crystal; system; functional; remark; result
W–O bond scission in WO2(OH)-OWO2OH, a molecular model of WO3, via acidic hydrolysis with H3O⁺ in water; 1 further explicit water, etchant at 1 mol/L, hydrolysis; ωB97M-V/SMD//B3LYP-D4; "this method missed its lab check; rough, as its top isn't a saddle; the metal has fewer neighbors than in many solids, so may react far more easily than its film; the metal may hold too few waters; with so few waters the barrier may be far off; ωB97M-V's barriers on metals are below measured ones; forms with a further bridge, which can be much lower, were left out"; "maximum Gibbs energy rise from the reactants or any minimum to a later transition state at 25 °C 43.3 kJ/mol; per-bond log10 TST rate (rate in s⁻¹) for 1 M etchant at T = 25 °C 5.2"
Si–Si bond-breaking reaction between OH⁻ and Si(OH)3-Si(SiH3)2GeH3, a cluster model for SiGe, in water; 3 further explicit waters, etchant at 1 mol/L, associative path; r2SCAN-D4/SMD//B3LYP-D4; this method missed its lab check; "maximum Gibbs energy rise from the reactants or any minimum to a later transition state at 25 °C 59.2 kJ/mol; per-bond log10 TST rate (rate in s⁻¹) for 1 M etchant at T = 25 °C 2.4"
the aqueous cleavage of the Mo-O bond of MoO2(OH)-OMoO2OH (a cluster model of MoO3) by F⁻; 3 further explicit waters, etchant at 1 mol/L, a path on which the metal first binds the new group; ωB97M-V/SMD//B3LYP-D4; "this method missed its lab check; the metal has fewer neighbors than in many solids, so may react far more easily than its film; the metal may hold too few waters; ωB97M-V's barriers on metals are below measured ones; forms with a further bridge, which can be much lower, were left out"; "maximum Gibbs energy rise from the reactants or any minimum to a later transition state at 25 °C 35.6 kJ/mol; per-bond log10 TST rate (rate in s⁻¹) for 1 M etchant at T = 25 °C 6.6"
the aqueous cleavage of the Si-O bond of SiF3-OSiH3 (a cluster model of SiO2) by F⁻; 1 further explicit water, etchant at 1 mol/L, an alternative to the lowest path found, associative path; LC-ωPBE-D3(BJ)/SMD//B3LYP-D4; "this method missed its lab check; rough, as a constrained structure stands in for a saddle; with so few waters the barrier may be far off"; maximum Gibbs energy rise from the reactants or any minimum to a later transition state at 25 °C 78.4 kJ/mol